First-principles data

| Compound | Case | Theory | Remark | NQCC C_Q for ¹⁷O [MHz] |
|---|---|---|---|---|
| melt-quenched amorphous InGaZnO4 (quench rate 270 K/ps) | O atom (bonded to 2 In and 1 Ga; 3.25 Å from the defect) at an O vacancy holding two H (charge +2; as one H on metal and a hydroxyl; the missing O was bonded to 2 In and 2 Zn; nearest metals Zn at 1.7 Å, Zn at 1.9 Å, In at 2.9 Å, In at 3.4 Å and Ga at 3.5 Å) | LAK on r²SCAN geometries | such values missed their lab check; a learned potential made the glass; includes a lasting rearrangement of the glass | 4.41 |